Computed values

With HSE06@PBE, we obtain for a two-dimensional structure of BiSbSeTe2 (C2/m, no. 12) (2-layer stack) an electron affinity of 4.30 eV.
With LDA, we obtain for the (010) surface of Cu2SnS3 (Cc) (17.2 Å film) an electron affinity of 5.04 eV.
Calculations on a (11-20)-oriented ordered Ba0.5Sr0.5F2 surface (R-3m, no. 166) (thickness t = 6.4 Å) with revTPSS yield an electron affinity of 0.74 eV.
With HSEsol, we obtain for a (10-10) slab of calcium magnesium sulfide CaMgS2 (R-3m, no. 166) (thickness t = 6.7 Å) an electron affinity of 3.03 eV.
With rVV10, we obtain for a two-dimensional structure of ordered GeS0.5Se0.5 (Pmc21, no. 26) (2-layer stack) (remark: doubtful) an electron affinity of 3.54 eV.
With PBE+D3(BJ), we obtain for a (11-20) film of MgZn4S5 (about 8 Å thick (on the ordered crystal's own axes)) an electron affinity of 3.53 eV.
Calculations on a (110)-oriented zinc-blende ZnTe surface (thickness t = 15.0 Å) with HSE06@PBE yield an electron affinity of 3.09 eV. As measured, ZnTe (F-43m) has an electron affinity of 3.5 eV (approximate value).
Calculations on a (100)-oriented Cd3SeTe2 surface (Imm2, no. 44) (thickness t = 9.0 Å) with WC yield an electron affinity of 3.86 eV.